thermal ALD Mo on Mo(110), pulse sequence Mo(C6H6)2 → CH3CH2I → H2, doses: 10 Pa for 2 s then 100 Pa for 10 s then 100 Pa for 10 s, with 5 s purges
functional: a mean-field microkinetic model on RPBE//rev-vdW-DF2 (worse than guessing on published processes)
remark: this model missed its lab check; the model has no sink for the precursor's carbon, so any that stays limits growth; no growth of Mo, with solid Mo2C favoured; that may be false, as this functional puts deposition too far uphill; the precursor alone deposits more if its residues can form a compound; a gap in growth may be false, as a full layer can jam in the model
net Mo growth per cycle (300 °C): 0.00 atoms/nm²
net Mo growth per cycle (400 °C): 0.00 atoms/nm²

thermal ALD of MoSi2 on Si-terminated tetragonal MoSi2(112) from Mo(N(CH3)2)4, then SiH4, then H2, doses: 10 Pa for 2 s then 100 Pa for 10 s then 100 Pa for 10 s, with 5 s purges
functional: a mean-field microkinetic model on RPBE//rev-vdW-DF2 (worse than guessing on published processes)
remark: this model missed its lab check; growth from the precursor alone may be false; the model has no sink for the precursor's carbon, so any that stays limits growth; no growth of MoSi2; that may be false, as this functional puts deposition too far uphill
net Mo growth per cycle (100 °C): 0.00 atoms/nm²
net Si growth per cycle (100 °C): 0.00 atoms/nm²
net Mo growth per cycle (200 °C): 0.00 atoms/nm²
net Si growth per cycle (200 °C): 0.00 atoms/nm²
net Mo growth per cycle (300 °C): 0.00 atoms/nm²
net Si growth per cycle (300 °C): 0.00 atoms/nm²

Mo3Si film grown by thermal ALD from successive Mo(CO)6, Si2Cl6 and H2 exposures, in that order, on Si-terminated Mo3Si(110), doses: 10 Pa for 2 s then 100 Pa for 10 s then 100 Pa for 10 s, with 5 s purges
functional: a mean-field microkinetic model on optB88-vdW//rev-vdW-DF2 (worse than guessing on published processes)
remark: this model missed its lab check; growth from the precursor alone may be false; the model has no sink for the precursor's carbon, so any that stays limits growth; no growth of Mo3Si; that may be false, as this functional puts deposition too far uphill
net Mo growth per cycle (200 °C): 0.0052 atoms/nm²
net Si growth per cycle (200 °C): 0.011 atoms/nm²
net Mo growth per cycle (300 °C): 0.018 atoms/nm²
net Si growth per cycle (300 °C): 0.034 atoms/nm²
net Mo growth per cycle (400 °C): 0.044 atoms/nm²
net Si growth per cycle (400 °C): 0.026 atoms/nm²